Simulation summary

Calculations on B on Mg's site next to Ga on Mg's site in MgO [Fm-3m] (charge 0, Cs symmetry, local vibrational mode: the 3rd highest of 3, mainly a stretch of Ga-B) with PBEsol at r2SCAN's lattice (remark: its lab check passed, but had no case like this; may lie within the host's longitudinal optical band) yield a harm. freq. of 697 cm^-1. With r2SCAN, we obtain for Mo5Si3 [I4/mcm] (W5Si3 structure, sheared on the (110) plane in the [001] direction, all other stresses zero) a relative volume change at 1.4% shear strain of 0.0 %, a relative volume change at 3.5% shear strain of 0.1 %, a relative volume change at 7% shear strain of 0.2 %, a relative volume change at 10.5% shear strain of 0.5 %, a relative volume change at 14% shear strain of 0.8 % and a relative volume change at 17.5% shear strain of 1.3 %. Calculations on the aqueous equilibrium [Ce(H2O)8]³⁺ + C5HF6O2⁻ ⇌ [Ce(C5HF6O2)(H2O)6]²⁺ + 2 H2O (ligand, in any protonation state: hexafluoroacetylacetonate) with ωB97M-V/SMD//B3LYP-D4 with no outer waters (remark: this method missed its lab check; the method's mean absolute error on like measurements is 9.3 log units) yield a common logarithm of the equilibrium binding constant at 25 °C of 6.1 and a standard-state reaction Gibbs free energy (25 °C) of -34.8 kJ/mol. Calculations on the aqueous equilibrium [Ce(C2HO4)(H2O)7]²⁺ ⇌ [Ce(C2O4)(H2O)7]⁺ + H⁺ (ligand, in any protonation state: oxalate) with LC-ωPBE-D3(BJ)/SMD//B3LYP-D4 with no outer waters and a literature proton hydration energy (remark: the same calculation in ωB97M-V/SMD missed its lab check; the method's mean absolute error on like measurements is 4.1 log units) yield a pKa value at 25 °C of 0.4.